Computed values

r2SCAN+D3(BJ) predicts that a freestanding sheet of zirconium titanium tin selenide (Zr2TiSn2Se10) [C2/m] (1 layer) has an electron affinity of 5.45 eV. HSE06 hybrid DFT gives the (110) surface plane of indium aluminum phosphide (In2AlP3) [Cmc2_1] (8.0 Å film) an electron affinity of 3.46 eV. r2SCAN meta-GGA gives the (010) surface of YNbO4 [P2/c] (5.4 Å film) an electron affinity of 2.86 eV. r2SCAN meta-GGA gives the (110) surface plane of Zn-Ga-Bi compound ZnGaBi [F-43m] (4.6 Å film) an electron affinity of 4.06 eV. DFT (PBEsol) predicts that a (110)-oriented PbPo surface [Fm-3m] (9.3 Å film) has an electron affinity of 4.07 eV. HISS predicts that the neutral S vacancy (V_S) (next to 3 Zr) in a sheet of ordered Zr0.75Ti0.25S2 (36-atom cell) (remark: doubtful) has an electron affinity of 5.20 eV. DFT (PBEsol) gives the (100) surface of Rb3AuSn4 [Pmmn] (10.6 Å film) an electron affinity of 2.94 eV. HISS+SOC predicts that the (11-20) surface of CsBr3 [R-3m] (12.8 Å film) has an electron affinity of 3.85 eV. DFT (PBEsol) predicts that the (010) surface plane of calcium titanium tungsten oxide (CaTi2WO8) [C2/m] (9.6 Å film) has an electron affinity of 5.18 eV. optB88-vdW predicts that the (001) surface of CsAuSe2S [C2/c] (7.0 Å film) has an electron affinity of 3.29 eV. r2SCAN+D3(BJ) predicts that a sheet of CuV2F12 [P-1] (1 layer) has an electron affinity of 7.05 eV. HSE06 hybrid DFT predicts that the (010) surface plane of cesium lead zinc sulfide (Cs2PbZn2S4) [C2/m] (6.1 Å film) has an electron affinity of 0.92 eV. r2SCAN meta-GGA predicts that a (10-10)-oriented Al2GaB3N6 surface [P31m] (12.8 Å film) has an electron affinity of 2.18 eV. r2SCAN meta-GGA predicts that the (100) surface plane of barium magnesium sulfide (BaMgS2) [Pnma] (7.1 Å film) has an electron affinity of 3.27 eV. r2SCAN meta-GGA gives the (11-20) surface of SrBeAsH [P3m1] (5.9 Å film) an electron affinity of 2.78 eV. DFT (PBEsol) predicts that the (110) surface plane of barium bismuth oxide (Ba5Bi2O2) [C2/m] (10.3 Å film) has an electron affinity of 2.73 eV. LAK gives the (010) surface plane of strontium sulfide (SrS3) [Aea2] (16.1 Å film) an electron affinity of 3.52 eV. r2SCAN meta-GGA gives a (010)-oriented Cd3SeTe2 surface [Cc] (20.2 Å film) an electron affinity of 4.23 eV. TASK gives a freestanding sheet of ZnPS3 an electron affinity of 2.72 eV. r2SCAN+rVV10 gives the (010) surface plane of nickel vanadium oxide (NiV2O6) [Amm2] (5.3 Å film) an electron affinity of 6.02 eV. r2SCAN+D3(BJ)-ATM gives a (100)-oriented AlB2N2P surface [I-4m2] (5.9 Å film) (remark: doubtful: the cells may differ in a second way, such as a distortion that only some of them made, so their differences needn't come from the stated change) an electron affinity of 3.74 eV. r2SCAN+D4 predicts that the (100) surface plane of barium strontium oxide (BaSr2O3) [Immm] (7.4 Å film) has an electron affinity of 0.87 eV. GAM predicts that a (100)-oriented ordered Cd0.2Hg0.8S0.2Te0.8 surface [Imm2] (6.8 Å film) has an electron affinity of 4.06 eV. BEEF-vdW gives the (100) surface plane of rubidium sodium tantalum selenide (RbNa2TaSe4) [I-42m] (11.3 Å film) an electron affinity of 4.04 eV. HSE12s predicts that the (100) surface plane of lead titanium oxide (PbTi2O5) [Pmmn] (7.4 Å film) has an electron affinity of 2.25 eV. r2SCAN+D3(BJ) gives a sheet of Ga2TeS [C2/m] (2 layers) an electron affinity of 4.03 eV. r2SCAN meta-GGA gives a freestanding sheet of tetragonal SnO (2 layers) an electron affinity of 3.46 eV. In experiments on SnO (P4/nmm), the electron affinity is 3.8 eV (printed film about 4 nm thick, UPS). SOGGA gives a (110)-oriented ordered ZnSe0.5Te0.5 surface [I-42d] (18.6 Å film) an electron affinity of 3.92 eV. vdW-DF predicts that the (001) surface plane of hafnium vanadium oxide (HfVO4) [P2_1/c] (4.9 Å film) has an electron affinity of 5.03 eV. HISS gives a freestanding sheet of BiAsSe3 [R3m] (2 layers) an electron affinity of 4.93 eV. r2SCAN+D3(BJ) predicts that the (110) surface plane of sodium calcium phosphide (NaCaP) [F-43m] (4.7 Å film) has an electron affinity of 2.20 eV. HISS gives the (11-20) surface plane of lithium barium copper phosphide (LiBa2CuP2) [P-6m2] (10.7 Å film) an electron affinity of 1.98 eV.